Within DFT-PBEsol, ordered Hg0.4Zn0.6S0.8Se0.2 in Imm2, orthorhombic is found to have an E_form of -0.5 eV per atom.
Within DFT-PBEsol, LiGaSTe in I212121, orthorhombic is found to have a hole conductivity effective mass (directional harmonic mean) of 0.394 m_e, a VRH shear modulus G of 17.87 GPa, a polycrystalline Young's modulus (Hill) of 46.08 GPa, a Poisson's ratio (Voigt–Reuss–Hill average) of 0.289 and an isotropic aggregate V_P of 3.832 km s⁻¹.
Within DFT-r2SCAN, KAg2Cu3P2 in R-3m, rhombohedral is found to have a density of 5.568 g/cm^3, an average distance from each atom to its closest neighbor of 2.559 Å, a unit-cell parameter a of 4.880 Å, a unit cell dimension c of 22.01 Å and an average of the 14 shortest interatomic distances from the Ag site of 3.090 Å.
Ti3C2Si in P63/mmc, hexagonal was studied in rev-vdW-DF2, where its electronic density of states near the Fermi level (within about 0.4 eV) equals 0.312 states/eV per atom.